Compound & Space group & System & Method & Remark & Result \\
\hline
HfZrO4 & Pc & N on O's site next to Sr on Hf's site, polar orthorhombic phase, Hf and Zr in alternate (001) planes, charge +1, on the O site with 2 Hf at 2.04 to 2.13 Å and 1 Zr at 2.17 Å & DFT (r2SCAN) & such values missed their lab check & oxygen 1s initial-state core-level shift (CLS) in binding energy with respect to the pristine crystal, for the one atom with the lower value among 2 inequivalent types 3.2 Å from the center of the defect -0.31 eV; initial-state ΔE_B(O 1s) w.r.t. perfect crystal (one atom at r = 3.2 Å from defect center, higher-valued of 2 site types at this r) 0.28 eV; initial-state ΔBE(O 1s) w.r.t. perfect crystal (one atom at r = 3.4 Å from defect center, 3rd highest value of 3 site types at this r) -0.26 eV; O 1s BE shift vs. defect-free bulk in the initial-state approximation (single atom 3.4 Å from the defect centre, 2nd highest in value of 3 environments at this distance) 0.17 eV; initial-state ΔE_B(O 1s), defective minus perfect crystal, for a single atom 3.4 Å from the defect centre (highest signed value of 3 site types there) 0.33 eV; O 1s binding energy shift relative to defect-free bulk in the initial-state approximation (single atom 3.6 Å from the defect centre) -0.22 eV \\
monoclinic HfO2 & - & Si_Hf-Ca_Hf complex, in the q = -2 charge state & DFT (r2SCAN) & such values missed their lab check & initial-state ΔE_B(O 1s) w.r.t. perfect crystal (one atom at r = 3.0 Å from defect center, higher-valued of 2 site types at this r) -0.02 eV; O 1s binding energy shift relative to defect-free bulk in the initial-state approximation (single atom 3.1 Å from the defect centre) -0.90 eV; O 1s binding energy shift relative to defect-free bulk in the initial-state approximation (single atom 3.4 Å from the defect centre) -0.75 eV; O 1s binding energy shift relative to defect-free bulk in the initial-state approximation (single atom 3.7 Å from the defect centre) -1.24 eV; oxygen 1s initial-state core-level shift (CLS) in binding energy with respect to the pristine crystal, for the one atom with the lower value among 2 inequivalent types 3.8 Å from the center of the defect -0.77 eV; initial-state ΔE_B(O 1s) w.r.t. perfect crystal (one atom at r = 3.8 Å from defect center, higher-valued of 2 site types at this r) -0.20 eV \\